{"formula": "hexagonal CsY₂TlSe₄", "sg": "P6̄m2", "case": "-1% uniaxial strain along [0001]", "xc": "r2SCAN", "remark": "without LO-TO splitting", "highest-frequency Γ mode without LO–TO splitting [cm⁻¹]": 228}
{"formula": "orthorhombic Ga₂Al₃As₃Sb₂", "sg": "Imm2", "xc": "Hartree-Fock", "calculated lowest direct band-gap energy E_dir [eV]": 6.608}